Compound & Case & Functional & Remark & Log10 of the rate constant of crossing the barrier in s⁻¹ (from the adsorbed state, 100 °C) & Log10 of the rate constant of crossing the barrier in s⁻¹ (from the adsorbed state, 200 °C) & Log10 of the rate constant of crossing the barrier in s⁻¹ (from the adsorbed state, 300 °C) & Log10 of the rate constant of crossing the barrier in s⁻¹ (from the adsorbed state, 400 °C) \\
\hline
H-terminated Si(100)-(2×1) with one H per dimer atom & reaction Si-H* + Sn(NMe2)4 → Si-Sn(NMe2)3* + HNMe2 (ligand exchange on a hydrogen-ended surface), 1.18 nm² cell & transition-state theory on rev-vdW-DF2//r2SCAN+rVV10 & not checked against measurements & 7.2 & 8.4 & 9.2 & 9.8 \\